First-principles data

AgYSe$_2$ in #164 by PBEsol → density 6.43 g/cm³ [experimental value: AgYSe2 (orthorhombic, AgErSe2 type, P212121): density = 5.79 g/cm³ (X-ray density)]
CsMn4As3 in P4/mmm by r²SCAN → density 5.04 g/cm³, energy above competing phases -62 meV/atom, cohesive energy 3.36 eV/atom